First-principles data

Compound & Space group & Case & Theory & Remark & Result \\
\hline
ordered Hg$_{0.2}$Cd$_{0.8}$Se & P3m1, trigonal & - & r2SCAN+rVV10 & - & compression modulus 54 GPa \\
Th4Ru3 & I-43d & (100) surface & r²SCAN & perhaps lowered by a distortion & surface energy per unit area 1.28 J m-2 \\
Ti$_2$Fe$_3$Zn intermetallic & P$\bar{3}$m1, trigonal & - & r²SCAN & - & net spin moment 0.66 μ_B/atom \\
samarium cobalt germanide SmCoGe$_2$ & Cmcm, orthorhombic & - & r²SCAN & 4f moments left out; the magnetic order is undecided & maximum on-site magnetic moment 0.87 μB; saturation magnetisation μ_0M_s 0.12 T; magnitude of the spin polarisation of the Fermi-level density of states 7 %; energy of the lowest non-ferromagnetic order relative to the ferromagnetic state 0.0 meV per magnetic atom \\
Sr$_2$NiCu intermetallic & Amm2, orthorhombic & - & r²SCAN & - & calculated band gap 0.00 eV \\
Ag$_2$AlGa$_2$HO$_6$ & P2$_1$/m, monoclinic & - & r²SCAN & - & compression modulus 148 GPa \\
zirconium sulfide Zr$_2$S & Pnnm, orthorhombic & - & r2SCAN+rVV10 & - & D$_{calc}$ 6.41 g/cm^3; signed distance to the hull of all other phases (positive above) -11 meV/atom; cohesion energy 6.30 eV per atom; DOS(E$_F$) 0.55 per eV per atom \\
Li2InAlTeSe3 & Pc & - & HSE & - & calculated band gap 2.87 eV \\
barium molybdenum nitride Ba$_3$MoN$_4$ & Pbca, orthorhombic & - & r²SCAN & - & mean atomic volume 21.5 Å3/atom \\
orthorhombic chromium molybdate & Pbcn, orthorhombic & (100) surface, slab: large & the study of adsorption in HSE06 (starting from r2SCAN's structures) & - & energy of oxygen adsorption with the Heyd–Scuseria–Ernzerhof (HSE06) functional 2.89 eV \\
Na$_2$Cr$_2$O$_7$ (sodium bichromate) & P$\bar{1}$, triclinic & (021) surface, treated as non-magnetic & r²SCAN & - & surface energy per unit area 0.21 J m-2 \\
Hf7TiO16 & P1 & - & r²SCAN & - & mean atomic volume 11.0 Å3/atom \\